Relaxed structures from a DFT study of Si on Hf's site near the interface of amorphous HfO2 on amorphous In3GaZn2O8

They can include metastable forms and reference structures, such as a clean host or a free molecule. Learned potentials proposed many of the starting structures, and made any amorphous part.

A periodic cell (Ga10Hf39In30O160SiZn20, charge +2), relaxed in r2SCAN:
260
Lattice="11 0 0 0 11 0 0 0 26.6804" pbc="T T T"
O 7.931 0.968 0.005
In 1.723 9.254 0.289
O 4.41 5.755 0.355
O 5.062 0.043 0.529
O 3.482 8.274 0.728
Ga 0.847 4.089 0.758
In 9.652 1.844 0.975
O 10.509 5.401 0.958
Zn 5.035 1.906 1.087
O 0.394 7.804 1.16
O 7.029 5.33 1.441
Zn 6.915 7.42 1.461
O 7.421 9.655 1.488
O 8.853 7.354 1.636
In 9.626 9.395 1.816
O 0.581 2.621 1.943
In 4.84 9.52 1.946
O 0.692 10.235 1.927
In 1.887 0.966 1.953
O 1.953 5.07 1.985
In 3.658 6.524 2.111
Zn 7.203 0.476 2.153
O 3.553 2.188 2.42
Zn 5.899 4.147 2.403
In 8.882 5.259 2.39
Ga 0.732 6.459 2.428
O 9.203 0.406 2.485
O 6.416 2.305 2.518
O 9.13 3.199 2.836
O 5.379 7.63 2.768
O 3.112 10.425 2.942
Zn 3.01 3.825 3.305
O 2.117 7.351 3.312
O 4.605 5.03 3.479
O 5.779 10.761 3.473
O 10.508 5.929 3.694
In 1.524 9.259 3.722
Zn 4.229 0.885 3.809
O 10.252 9.099 3.93
Zn 7.682 2.448 4.015
In 10.968 3.409 4.025
O 0.596 1.317 4.327
O 7.896 5.598 4.318
In 9.884 0.128 4.54
In 5.776 6.566 4.66
In 9.226 7.38 4.686
O 1.839 3.982 4.803
O 7.268 8.095 4.82
O 7.969 0.737 4.974
In 6.594 9.947 5.224
O 3.436 1.339 5.45
O 9.832 3.782 5.73
O 3.851 6.913 5.707
O 7.071 3.099 5.789
O 1.801 9.267 5.787
Ga 8.099 4.649 5.95
In 1.491 1.122 6.231
In 2.589 5.303 6.211
O 4.704 9.704 6.303
O 6.314 5.536 6.415
Ga 3.319 8.46 6.544
O 9.868 7.798 6.617
O 10.628 10.969 6.553
Ga 4.209 0.408 6.85
Zn 5.468 3.611 6.876
Zn 0.274 9.085 7.011
In 7.581 1.35 7.055
O 7.444 10.253 7.077
O 5.48 1.608 7.369
O 3.793 4.267 7.505
O 1.032 5.553 7.543
In 10.648 3.979 7.713
O 8.756 5.182 7.694
O 2.689 0.309 7.866
O 0.821 2.235 7.95
Ga 9.058 7.002 8.027
O 9.078 2.324 8.142
Zn 6.111 6.147 8.191
O 2.781 8.06 8.286
In 10.319 0.502 8.566
O 6.189 4.081 8.799
O 7.427 7.515 8.752
O 0.531 9.676 8.913
In 6.925 9.622 8.961
Zn 1.388 6.716 9.07
O 7.134 0.818 9.331
Zn 5.338 1.344 9.386
Zn 2.085 1.932 9.366
O 10.353 7.019 9.356
In 8.088 3.73 9.465
In 2.674 9.827 9.481
O 4.87 10.385 9.512
In 4.21 4.484 9.59
O 9.027 9.919 9.623
O 3.919 2.45 9.904
O 5.127 6.466 9.866
O 10.204 4.337 10.011
O 2.529 5.583 10.317
Ga 10.48 8.783 10.291
O 10.377 0.982 10.552
O 2.243 0.481 10.709
Ga 9.771 5.971 10.946
O 1.243 7.798 10.895
In 8.316 0.487 11.005
O 7.947 5.316 11.04
In 6.896 7.111 11.06
O 6.646 9.178 11.118
O 8.192 2.566 11.214
In 3.533 7.213 11.224
O 1.529 2.958 11.314
O 9.081 7.693 11.386
In 10.439 2.787 11.532
O 3.499 9.209 11.493
Ga 5.096 10.13 11.51
Zn 0.792 0.206 11.916
In 3.474 1.886 11.958
O 10.819 9.552 12.077
O 5.367 0.888 12.163
O 3.956 4.025 12.175
In 1.948 4.768 12.231
Zn 7.676 3.905 12.471
O 5.255 6.762 12.515
O 10.89 5.827 12.602
O 7.966 10.903 12.947
In 0.83 7.915 13.124
In 8.874 8.999 13.052
O 10.782 1.324 13.158
O 9.472 3.791 13.154
Ga 4.943 5.097 13.26
O 2.552 6.551 13.306
O 2.501 0.867 13.535
O 5.114 9.832 13.638
O 6.397 4.106 13.749
O 7.535 7.629 13.842
Si 10.532 4.75 13.869
O 0.956 3.946 14.009
Zn 5.722 7.997 14.021
Hf 6.268 0.396 14.21
Zn 3.248 10.188 14.292
O 10.172 8.138 14.436
Zn 9.635 0.73 14.623
Hf 1.101 1.84 14.754
O 2.05 8.627 14.807
O 5.176 1.93 15.042
O 4.402 5.287 15.018
O 9.839 5.357 15.207
Zn 8.684 7.059 15.303
O 8.018 0.239 15.399
Hf 3.103 6.858 15.449
O 0.437 0.023 15.482
O 10.297 2.457 15.564
Hf 5.861 3.882 15.747
O 4.816 7.943 15.712
O 2.463 2.365 16.129
O 5.762 10.736 16.144
O 3.056 10.692 16.24
O 7.483 2.686 16.305
O 7.209 5.279 16.324
O 1.959 5.569 16.432
Hf 9.162 3.835 16.548
Hf 1.334 9.703 16.675
Hf 4.288 1.2 16.805
O 7.724 7.895 16.931
Hf 5.838 8.926 17.178
Hf 7.8 0.868 17.307
O 4.649 3.42 17.279
O 2.554 7.898 17.414
O 10.803 8.102 17.384
O 0.118 4.209 17.584
O 9.524 10.674 17.672
Hf 2.043 3.479 17.755
Hf 0.983 6.511 17.964
O 9.237 2.134 18.19
O 5.941 1.272 18.268
O 8.768 4.771 18.252
Hf 7.139 6.039 18.251
Hf 9.081 8.775 18.334
O 5.385 7.388 18.429
O 4.544 9.899 18.509
O 7.249 10.002 18.471
O 1.309 10.673 18.469
O 3.339 1.935 18.612
O 0.887 2.214 19.015
O 2.284 5.067 19.008
Hf 10.532 0.611 19.191
O 6.065 4.767 19.207
Hf 5.221 3.006 19.398
Hf 3.704 8.168 19.436
Hf 10.166 3.71 19.466
O 8.37 7.184 19.469
O 10.77 5.865 19.619
O 1.566 7.654 19.775
O 10.081 9.424 19.977
Hf 5.939 10.75 20.01
Hf 2.519 0.711 20.053
O 6.819 2.386 20.455
O 4.513 1.052 20.686
O 9.856 1.949 20.678
O 2.738 9.725 20.722
O 8.765 4.494 20.756
Hf 1.577 5.723 20.825
O 3.696 6.633 20.78
O 5.125 9.082 20.909
O 0.654 0.201 20.979
O 0.506 3.964 21.137
O 4.371 3.716 21.159
Hf 9.327 6.354 21.162
Hf 0.737 9.088 21.208
O 7.392 10.665 21.341
O 2.311 1.937 21.703
Hf 7.498 3.436 21.933
O 0.141 6.986 21.959
Hf 0.317 2.107 22.108
O 8.053 7.638 22.084
Hf 4.476 5.497 22.288
O 6.485 5.196 22.377
Hf 4.161 2.153 22.646
Hf 3.943 9.141 22.598
O 2.323 5.631 22.673
Hf 8.239 9.546 22.653
O 2.001 8.575 22.836
O 10.253 9.436 22.793
O 4.234 0.041 23.107
O 8.931 5.431 23.113
O 6.217 2.338 23.237
O 8.916 2.618 23.252
O 4.877 7.395 23.309
O 0.632 0.663 23.74
O 4.085 4.031 23.662
O 0.456 3.235 23.838
Hf 7.301 6.603 23.802
Hf 1.369 6.906 23.895
O 7.321 8.663 24.271
O 8.633 10.936 24.271
Hf 9.756 4.205 24.532
O 3.219 1.824 24.556
Hf 7.536 1.721 24.676
Hf 10.524 10.258 24.71
O 6.154 0.197 24.939
O 3.776 9.207 24.858
O 5.78 5.792 24.987
O 10.958 5.907 24.96
O 2.829 6.332 25.124
Hf 4.145 0.126 25.262
Hf 1.197 1.904 25.282
O 0.601 8.513 25.261
O 8.075 3.513 25.487
O 8.401 6.282 25.53
Hf 3.886 4.333 25.627
Hf 4.526 7.394 25.592
Hf 7.314 9.89 26.061
O 10.854 0.582 26.216
O 10.62 3.142 26.222
O 9.31 9.154 26.244
O 2.201 3.503 26.314
Zn 6.813 4.724 26.302
O 5.328 3.172 26.374
Hf 10.032 7.103 26.386
O 2.395 0.304 26.521
O 6.069 8.31 26.575

A periodic cell (Ga10Hf39In30O160SiZn20, charge +2), relaxed in r2SCAN:
260
Lattice="11 0 0 0 11 0 0 0 26.6804" pbc="T T T"
O 4.374 5.737 0.338
In 1.734 9.248 0.26
O 5.11 10.97 0.486
Ga 0.819 4.08 0.715
O 3.481 8.258 0.744
In 9.608 1.822 0.931
O 10.511 5.401 0.922
Zn 5.126 1.835 1.045
O 0.39 7.793 1.124
O 7.005 5.245 1.422
Zn 6.895 7.338 1.395
O 7.427 9.671 1.483
O 8.836 7.321 1.57
In 9.617 9.373 1.796
O 0.566 2.611 1.879
O 0.717 10.205 1.914
In 1.89 0.953 1.978
O 1.934 5.021 1.995
In 4.905 9.488 1.965
In 3.67 6.493 2.112
In 8.878 5.257 2.347
Zn 7.242 0.382 2.368
O 3.591 2.149 2.363
Ga 0.732 6.448 2.384
O 9.245 0.4 2.489
Zn 5.91 4.081 2.459
O 6.378 2.217 2.605
O 9.114 3.184 2.773
O 5.416 7.579 2.769
O 3.177 10.419 2.926
Zn 3.028 3.77 3.245
O 2.123 7.304 3.304
O 4.593 5 3.494
O 5.843 10.636 3.617
O 10.529 5.896 3.669
In 1.588 9.237 3.677
Zn 4.358 0.886 3.752
In 10.992 3.416 3.917
O 10.285 9.075 3.907
Zn 7.755 2.416 4.024
O 0.735 1.287 4.161
O 7.913 5.628 4.255
In 10.008 0.129 4.495
In 5.823 6.577 4.655
In 9.292 7.364 4.721
O 1.901 3.773 4.828
O 8.074 0.666 5.027
O 7.333 8.077 4.976
O 3.651 1.384 5.437
In 6.73 9.935 5.428
O 9.837 3.696 5.614
O 3.905 6.915 5.718
O 1.898 9.27 5.73
O 7.131 3.077 5.764
Ga 8.123 4.658 5.871
In 1.67 1.389 6.05
In 2.706 5.224 6.106
O 6.344 5.489 6.368
O 4.819 9.698 6.428
O 10.831 0.14 6.471
Ga 3.387 8.481 6.521
O 9.945 7.949 6.62
Ga 4.335 0.437 6.867
Zn 5.552 3.576 6.939
Zn 0.366 9.23 6.934
In 7.742 1.412 7.054
O 1.036 5.574 7.265
O 7.664 10.318 7.339
O 5.661 1.556 7.431
O 3.831 4.226 7.511
O 8.872 5.335 7.484
In 10.633 4.048 7.599
O 2.778 0.371 7.825
O 0.99 2.389 7.823
Ga 9.235 7.052 8.02
O 9.223 2.405 8.092
Zn 6.342 6.105 8.138
O 2.749 8.175 8.264
In 10.622 0.775 8.462
Zn 1.493 6.696 8.723
O 6.37 4.176 8.884
O 7.609 7.497 8.87
O 0.42 9.767 8.855
Zn 2.307 2.033 9.2
In 7.164 9.611 9.209
Zn 5.557 1.355 9.448
O 10.539 7.085 9.396
In 2.701 9.931 9.439
In 4.247 4.523 9.575
O 5.24 10.425 9.634
O 7.448 1.297 9.659
In 8.111 3.457 9.735
O 5.068 6.495 9.695
O 4.097 2.474 9.822
O 10.172 4.298 9.845
O 2.43 5.828 10.228
Ga 10.591 8.806 10.32
O 10.473 1.02 10.477
O 8.954 9.696 10.484
O 2.306 0.584 10.595
Ga 9.889 5.826 10.934
In 6.709 6.829 10.941
O 1.728 3.063 11.049
O 8.062 5.349 11.204
In 3.566 7.267 11.233
In 8.558 0.723 11.31
O 6.625 8.86 11.303
O 3.578 9.251 11.309
In 10.743 2.827 11.52
O 0.89 9.168 11.578
Ga 5.194 10.12 11.582
In 3.512 1.926 11.845
O 8.609 2.807 11.778
O 9.933 7.434 11.847
Zn 0.926 0.082 11.893
O 4.059 4.111 11.925
In 2.02 4.835 12.118
O 5.347 0.929 12.212
O 10.71 4.831 12.471
O 5.213 6.694 12.476
In 8.448 8.826 12.657
O 7.739 10.824 12.925
Zn 8.132 4.291 12.998
O 2.438 6.721 13.025
O 10.818 1.234 13.091
Ga 4.992 5.01 13.192
O 2.553 0.846 13.447
In 0.512 7.942 13.351
O 5.106 9.82 13.611
O 6.425 4.092 13.805
O 7.454 7.457 13.833
O 1.442 3.832 13.859
Zn 5.636 7.942 14.017
O 9.983 9.225 13.976
Hf 6.238 0.496 14.183
Si 10.938 4.688 14.212
Zn 3.227 10.105 14.252
Zn 9.747 0.034 14.537
Hf 1.199 1.816 14.639
O 9.182 4.966 14.563
O 0.486 6.171 14.725
O 4.204 5.235 14.844
O 1.915 8.665 14.814
O 5.11 1.981 15.129
O 10.638 3.21 15.141
O 8.069 0.688 15.274
Hf 2.842 6.747 15.339
Zn 8.091 6.656 15.421
O 0.423 0.202 15.623
O 4.587 7.909 15.637
Hf 5.682 3.95 15.794
O 5.854 10.775 16.103
O 2.43 2.247 16.165
O 3.108 10.599 16.188
O 7.415 2.954 16.404
O 6.725 5.554 16.411
Hf 9.23 3.851 16.47
O 2.112 5.413 16.618
Hf 1.304 9.686 16.694
Hf 4.194 1.165 16.826
O 7.465 8.053 16.915
O 9.428 5.949 17.093
Hf 5.603 8.988 17.078
Hf 7.713 0.963 17.219
O 4.445 3.575 17.333
O 10.747 8.268 17.322
O 2.378 7.865 17.36
O 0.113 4.19 17.592
O 9.381 10.756 17.628
Hf 2.136 3.541 17.726
Hf 0.744 6.457 17.867
O 9.28 2.254 17.997
O 8.746 5.07 18.089
O 5.87 1.358 18.201
Hf 8.947 8.832 18.249
Hf 6.832 6.248 18.323
O 5.194 7.472 18.432
O 4.394 9.992 18.467
O 7.126 10.076 18.458
O 1.279 10.69 18.463
O 3.32 1.944 18.621
O 0.884 2.219 19.049
Hf 10.488 0.618 19.137
O 2.137 5.053 19.089
O 6.038 4.79 19.249
Hf 5.165 3.015 19.409
O 8.244 7.272 19.448
Hf 3.498 8.238 19.415
Hf 10.238 3.713 19.463
O 10.673 5.874 19.585
O 1.408 7.695 19.733
O 9.99 9.498 19.89
Hf 5.874 10.755 19.993
Hf 2.445 0.761 20.057
O 6.774 2.398 20.43
O 8.653 4.496 20.546
O 9.781 1.962 20.582
O 4.456 1.088 20.682
O 2.629 9.752 20.712
Hf 1.48 5.801 20.813
O 3.571 6.71 20.764
O 5.015 9.108 20.857
O 0.559 0.224 20.962
O 4.287 3.733 21.132
Hf 9.219 6.344 21.105
O 0.391 3.989 21.164
Hf 0.611 9.116 21.182
O 7.27 10.66 21.378
O 2.232 1.953 21.722
Hf 7.486 3.468 21.893
O 0.014 7.004 21.923
Hf 0.215 2.097 22.1
O 7.989 7.627 22.079
Hf 4.395 5.511 22.243
O 6.408 5.206 22.328
Hf 4.112 2.164 22.628
Hf 3.865 9.133 22.569
O 2.253 5.633 22.65
Hf 8.15 9.538 22.665
O 1.92 8.569 22.795
O 10.174 9.443 22.764
O 8.839 5.339 22.998
O 4.158 0.032 23.087
O 6.187 2.36 23.176
O 8.926 2.588 23.168
O 4.811 7.389 23.28
O 4.046 4.054 23.634
O 0.577 0.658 23.719
O 0.431 3.225 23.819
Hf 7.24 6.587 23.78
Hf 1.336 6.91 23.889
O 8.593 10.925 24.246
O 7.247 8.649 24.275
O 3.196 1.834 24.543
Hf 9.727 4.205 24.485
Hf 7.51 1.706 24.611
Hf 10.476 10.248 24.694
O 3.716 9.195 24.849
O 6.113 0.208 24.888
O 10.909 5.903 24.906
O 5.743 5.789 24.98
O 2.785 6.34 25.118
Hf 4.111 0.117 25.234
O 0.56 8.508 25.246
Hf 1.166 1.893 25.26
O 8.023 3.521 25.38
O 8.394 6.256 25.456
Hf 3.864 4.318 25.606
Hf 4.492 7.393 25.591
Hf 7.252 9.925 26.091
O 10.836 0.56 26.199
O 10.567 3.133 26.18
O 9.263 9.15 26.221
O 2.161 3.513 26.267
Zn 6.768 4.671 26.278
O 5.298 3.145 26.354
Hf 9.998 7.111 26.353
O 2.39 0.304 26.507
O 7.91 0.996 26.607
O 6.037 8.293 26.583

A periodic cell (Ga10Hf39In30O160SiZn20, charge +2), relaxed in r2SCAN:
260
Lattice="11 0 0 0 11 0 0 0 26.6804" pbc="T T T"
O 4.415 5.747 0.322
In 1.749 9.257 0.273
O 5.115 10.987 0.463
Ga 0.838 4.091 0.728
O 3.507 8.272 0.708
In 9.617 1.842 0.935
O 10.512 5.401 0.9
Zn 5.105 1.851 1.056
O 0.413 7.787 1.108
O 7.037 5.276 1.396
Zn 6.909 7.363 1.413
O 7.429 9.686 1.47
O 8.855 7.34 1.561
In 9.627 9.394 1.775
O 0.599 2.622 1.901
In 4.897 9.508 1.946
O 0.719 10.214 1.897
In 1.893 0.961 1.98
O 1.964 5.062 1.952
In 3.683 6.511 2.092
Zn 7.245 0.409 2.335
In 8.902 5.249 2.332
O 3.597 2.159 2.392
Zn 5.936 4.109 2.425
Ga 0.755 6.459 2.391
O 9.256 0.408 2.459
O 6.44 2.261 2.5
O 9.162 3.189 2.759
O 5.412 7.606 2.755
O 3.155 10.415 2.91
Zn 3.046 3.806 3.258
O 2.139 7.344 3.278
O 4.624 5.019 3.448
O 10.532 5.908 3.648
O 5.801 10.691 3.555
In 1.568 9.251 3.693
Zn 4.274 0.871 3.801
O 10.284 9.078 3.87
Zn 7.763 2.451 3.957
In 0.023 3.378 3.97
O 0.722 1.246 4.221
O 7.915 5.601 4.235
In 9.966 0.114 4.49
In 9.263 7.363 4.638
In 5.787 6.562 4.653
O 1.891 3.927 4.771
O 8.028 0.685 4.914
O 7.31 8.07 4.886
In 6.679 9.922 5.319
O 3.552 1.308 5.487
O 9.817 3.628 5.635
O 7.074 3.087 5.681
O 3.858 6.884 5.689
O 1.893 9.323 5.76
Ga 8.116 4.639 5.856
In 1.582 1.058 6.157
In 2.651 5.218 6.221
O 6.343 5.489 6.357
O 4.803 9.658 6.36
O 10.683 0.009 6.502
O 9.942 7.889 6.527
Ga 3.38 8.442 6.536
Ga 4.346 0.378 6.88
In 7.689 1.437 6.923
Zn 5.529 3.58 6.904
Zn 0.339 9.14 6.957
O 7.535 10.368 7.194
O 5.621 1.558 7.435
O 3.846 4.204 7.545
O 8.844 5.255 7.483
O 1.054 5.479 7.483
In 10.627 3.929 7.641
O 2.802 0.23 7.859
O 0.908 2.193 7.866
Ga 9.169 7.014 7.899
O 9.129 2.294 8.104
Zn 6.356 6.046 8.15
O 2.847 8.059 8.279
In 10.379 0.561 8.565
O 7.568 7.547 8.716
O 6.356 4.06 8.841
O 0.523 9.725 8.855
Zn 1.507 6.658 8.989
Zn 2.338 1.798 9.08
In 7.087 9.68 9.068
O 10.438 6.989 9.252
Zn 5.472 1.364 9.44
In 2.644 9.783 9.51
In 4.333 4.453 9.612
O 5.088 10.421 9.567
O 7.328 1.283 9.818
In 8.079 3.344 9.769
O 10.181 4.167 9.831
O 5.282 6.445 9.77
O 9.099 10.035 9.758
O 3.954 2.426 9.907
O 2.634 5.604 10.32
Ga 10.534 8.76 10.258
O 10.504 1.163 10.547
O 2.261 0.534 10.646
Ga 9.82 5.859 10.678
O 1.281 7.982 10.778
In 7.053 7.064 10.904
O 8.047 5.221 11.104
In 3.804 7.219 11.062
O 6.775 9.13 11.176
In 8.587 0.554 11.284
O 9.184 7.605 11.31
O 3.58 9.203 11.423
Ga 5.214 10.111 11.517
In 10.732 2.94 11.616
Zn 0.819 0.274 11.877
O 8.645 2.698 11.862
In 3.516 1.846 11.951
O 1.728 3.003 12.042
O 4.221 4.071 12.001
O 10.817 5.234 12.184
O 10.765 9.633 12.155
O 5.416 0.889 12.259
In 2.213 4.928 12.353
O 5.554 6.754 12.451
Zn 8.193 4.25 12.887
In 1.285 8.283 12.858
O 2.894 6.818 13.038
Ga 5.211 5.075 13.124
In 9.021 8.768 13.052
O 10.903 1.371 13.245
O 8.137 10.776 13.153
O 2.59 0.584 13.471
O 5.226 9.737 13.541
Si 10.744 5.716 13.79
O 6.626 4.233 13.883
O 10.562 7.328 13.854
Zn 5.803 7.938 14.014
O 7.691 7.721 14.145
Hf 6.231 0.412 14.199
O 1.216 5.319 14.3
O 9.484 4.865 14.429
Zn 3.452 10.014 14.389
Zn 9.533 0.674 14.549
O 4.324 5.183 14.776
O 2.08 8.585 14.816
Hf 1.226 1.248 14.875
O 5.231 2.014 15.077
Hf 3.043 6.697 15.276
O 0.145 10.61 15.394
O 7.844 0.521 15.514
O 10.521 2.283 15.582
Zn 8.121 6.74 15.663
O 4.707 7.88 15.653
Hf 5.83 3.974 15.787
O 5.365 10.662 15.94
O 2.415 2.466 16.001
O 2.704 10.945 16.096
O 7.606 3.028 16.343
Hf 9.528 3.772 16.332
O 6.665 5.655 16.465
Hf 4.167 1.292 16.718
O 2.162 5.579 16.669
Hf 1.259 9.596 16.767
O 9.51 5.936 16.939
O 7.508 8.097 17.047
Hf 5.65 9.02 17.139
O 4.482 3.564 17.263
Hf 7.783 1.147 17.388
O 10.728 8.255 17.407
O 2.428 7.999 17.475
O 0.189 4.216 17.552
Hf 2.164 3.597 17.676
O 9.391 10.83 17.74
O 8.802 5.072 17.92
Hf 0.838 6.525 17.962
O 5.854 1.41 18.081
O 9.288 2.338 18.166
Hf 8.954 8.902 18.34
Hf 6.869 6.247 18.385
O 7.099 10.167 18.442
O 3.296 1.967 18.549
O 5.227 7.49 18.465
O 4.381 10.007 18.464
O 1.224 10.713 18.46
O 0.895 2.252 19.064
O 2.166 5.064 19.103
Hf 10.494 0.679 19.218
O 6.042 4.768 19.244
Hf 5.152 3.013 19.386
Hf 3.525 8.265 19.437
Hf 10.258 3.761 19.453
O 8.293 7.277 19.478
O 10.697 5.886 19.585
O 1.432 7.695 19.777
Hf 2.447 0.79 20.031
O 9.987 9.512 19.982
Hf 5.874 10.783 20.021
O 6.791 2.344 20.351
O 8.642 4.532 20.484
O 4.453 1.127 20.628
O 9.793 2.026 20.664
O 2.644 9.784 20.707
O 3.607 6.717 20.777
Hf 1.517 5.796 20.855
O 5.043 9.139 20.866
O 0.586 0.252 20.989
O 4.316 3.746 21.12
Hf 9.263 6.345 21.132
O 0.402 4.032 21.185
Hf 0.643 9.137 21.222
O 7.304 10.664 21.361
O 2.258 1.986 21.699
Hf 7.529 3.432 21.836
O 0.06 7.006 21.944
Hf 0.252 2.138 22.132
O 8.026 7.632 22.076
Hf 4.446 5.522 22.249
O 6.457 5.185 22.304
Hf 4.128 2.186 22.626
Hf 3.897 9.149 22.588
O 2.299 5.646 22.674
Hf 8.191 9.546 22.659
O 1.957 8.585 22.804
O 10.214 9.44 22.789
O 8.88 5.338 22.977
O 4.182 0.06 23.06
O 6.217 2.358 23.119
O 8.933 2.612 23.178
O 4.862 7.4 23.266
O 4.082 4.059 23.629
O 0.595 0.681 23.728
O 0.448 3.255 23.84
Hf 7.272 6.586 23.768
Hf 1.361 6.926 23.907
O 8.619 10.943 24.223
O 7.285 8.655 24.259
O 3.209 1.849 24.528
Hf 9.731 4.23 24.509
Hf 7.526 1.719 24.601
Hf 10.495 10.265 24.711
O 3.77 9.212 24.82
O 6.132 0.218 24.863
O 10.941 5.915 24.911
O 5.769 5.791 24.954
O 2.816 6.355 25.12
Hf 4.131 0.139 25.227
O 0.59 8.528 25.244
Hf 1.183 1.904 25.277
O 8.032 3.525 25.391
O 8.435 6.235 25.423
Hf 3.873 4.331 25.604
Hf 4.532 7.402 25.581
Hf 7.269 9.938 26.079
O 10.855 0.572 26.21
O 10.584 3.138 26.189
O 9.278 9.159 26.207
O 5.297 3.141 26.333
O 2.178 3.519 26.271
Zn 6.766 4.673 26.274
Hf 10.019 7.117 26.359
O 2.408 0.316 26.495
O 7.938 0.993 26.578
O 6.074 8.293 26.562
